Computed values

| compound | system | theory | remark | As 3d5/2 core-level binding energy (CLBE, from the surface's pre-adsorption vacuum level, aligned to one measured peak) [eV] |
|---|---|---|---|---|
| clean (110) surface of InAs | surface As atom (bonded to 3 In, and to Hf of the adsorbate; 0.4 Å below the adsorbate-free surface's top heavy atom) beside the adsorbed product of the step HfCl4 → HfCl3* + Cl*, adsorption density 0.64 nm⁻² | PBEsol ΔSCF on r²SCAN+rVV10 geometries | its lab check passed, but had no case like this; its calibration, in a metal, may not carry over; the product may have lower forms | 45.66 |
| clean (110) surface of In₀.₅Ga₀.₅As | surface As atom (bonded to 2 Ga and In, and to Hf of the adsorbate; 0.5 Å below the adsorbate-free surface's top heavy atom) beside intact adsorbed HfCl4, adsorption density 0.69 nm⁻² | HSE06 ΔSCF on r²SCAN+rVV10 geometries | its lab check passed, but had no case like this; the alloy is an ordered stand-in; its calibration, in a metal, may not carry over | 45.80 |
| bare GaAs(110) | surface As atom (bonded to 3 Ga, and to Ta of the adsorbate; 0.1 Å below the adsorbate-free surface's top heavy atom) beside intact adsorbed Ta(NMe2)5, coverage 0.74 per nm² | HSE06 ΔSCF on r²SCAN+rVV10 geometries | its lab check passed, but had no case like this; its calibration, in a metal, may not carry over | 45.45 |